crystal; system; functional; remark; shift on doping of the lowest level into which the valence band edge splits [eV]; spectral weight of the lowest level into which the valence band edge splits [%]; shift on doping of the second-lowest level into which the valence band edge splits [eV]; spectral weight of the second-lowest level into which the valence band edge splits [%]
SiGe (space group F-43m) doped with Tl to 1.5×10²¹ cm⁻³ (6.25% substitution of Si); ordered alloy, neutral dopants in a periodic supercell, undoped r2SCAN lattice parameters, without SOC; HSE06 on r2SCAN geometries; not checked against measurements; -0.924; 15; 0.337; 82
2H-MoS2 (P63/mmc) with N on 6.25% of the S sites (2.3×10²¹ cm⁻³); bulk layered crystal, periodic array of neutral dopants, at the undoped r2SCAN+rVV10 lattice, no spin-orbit coupling; r2SCAN on r2SCAN+rVV10 geometries; "not checked against measurements; its carriers are neither clearly free nor bound; the valence band edge is ill-defined"; -0.461; 47; 0.777; 45
4H-SiC (P63mc) with Al on 1.56% of the Si sites (7.6×10²⁰ cm⁻³); periodic array of neutral dopants, site beside 4 C (hexagonal), at the undoped r2SCAN lattice, site symmetry 3m, no spin-orbit coupling; HSE06 on r2SCAN geometries; "not checked against measurements; another form is close in energy, and other methods may prefer it"; -0.359; 8; 0.110; 91
SiGe (F-43m) with In on 6.25% of the Si sites (1.5×10²¹ cm⁻³); ordered alloy, periodic array of neutral dopants, at the undoped r2SCAN lattice, no spin-orbit coupling; TASK on r2SCAN geometries; not checked against measurements; -1.053; 10; 0.285; 87